When a 2D sheet of boron arsenide in P6$_{3}$/mmc, hexagonal (1L nanosheet) is calculated with DFT (r2SCAN), the ionisation energy is 5.1 eV. We ran RPBE on h-magnesia(10$\bar{1}$0) in P6$_{3}$/mmc, hexagonal (12.1 Å thick film) and found that its ionisation energy is 5.1 eV. In experiments on MgO (Fm-3m), the ionisation energy is 6.7 eV (MIES). We ran optB88-vdW on a 2D sheet of β-CdH$_{2}$O$_{2}$ (number of layers: 4) and found that its ionisation energy is 4.5 eV. We ran DFT (PBEsol) on Ge$_{2}$SiC(11$\bar{2}$0) in P3m1, trigonal (7.1 Å thick film) and found that its ionisation energy is 4.4 eV. When a 2D sheet of brucite MgH$_{2}$O$_{2}$ (number of layers: 3) is calculated with PBE+rVV10L, the ionisation energy is 4.5 eV. We ran hybrid DFT (HSE06) on neutral antisite sulfur on the selenium sublattice in a sheet of HfSSe (calculated in a cell of 36 atoms) and found that its ionisation energy is 6.4 eV. We ran SCAN on ordered Cs$_{0.5}$Na$_{0.5}$Cl(11$\bar{2}$0) in R$\bar{3}$m, rhombohedral (8.9 Å thick film) and found that its ionisation energy is 6.2 eV. We ran DFT (PBE) on the (100) surface of Ge2Si in C2/m (5.9 Å film, hydrogen-capped) and found that its ionisation energy is 4.5 eV. We ran r2SCAN+rVV10 on a 2D sheet of ordered AlSe$_{0.5}$S$_{0.5}$ in P6$_{3}$mc, hexagonal (number of layers: 3) (remark: doubtful) and found that its ionisation energy is 5.9 eV. When GaAl$_{2}$NP$_{2}$(100) in I$\bar{4}$m2, tetragonal (5.5 Å thick film) is calculated with HSE06@PBE, the ionisation energy is 5.4 eV. We ran DFT (PBEsol) on ordered Sn$_{0.5}$Ge$_{0.5}$O$_{2}$(100) in Cmmm, orthorhombic (12.9 Å thick film) and found that its ionisation energy is 8.0 eV. When a sheet of V2ClF2Br3 is calculated with r2SCAN+rVV10 (remark: doubtful), the ionisation energy is 6.6 eV.